Within DFT (PBE), trigonal CoCu₂ (P3̄m1) is found to have a density of states within about 0.2 eV of the Fermi level of 0.793 states/eV per atom, a mean Fermi velocity of 3.918 10⁵ m/s, a spin polarisation near the Fermi level of -59.34 % and a largest spin moment on one atom of 1.694 μB.
cubic Nb₃Ga (Pm3̄m) was studied in DFT (r2SCAN), where its density of states within about 0.2 eV of the Fermi level equals 1.123 states/eV per atom.